DFT results

diamond-cubic germanium (Fd-3m), P_Ge, charge +1, no free-carrier scattering, 1e20 defects/cm³ by r2SCAN + T-matrix and Boltzmann transport (remark: this method missed its lab check on dopants that give free carriers) -> average phonon-defect scattering rate at 0.5 THz due to force-constant changes only 0.00067 ns⁻¹, average phonon-defect scattering rate at 1 THz due to force-constant changes only 0.014 ns⁻¹, average phonon-defect scattering rate at 1.5 THz due to force-constant changes only 0.12 ns⁻¹, average phonon-defect scattering rate at 2 THz due to force-constant changes only 2.4 ns⁻¹, average phonon-defect scattering rate at 3 THz due to force-constant changes only 8.9 ns⁻¹, average phonon-defect scattering rate at 4 THz due to force-constant changes only 5.4 ns⁻¹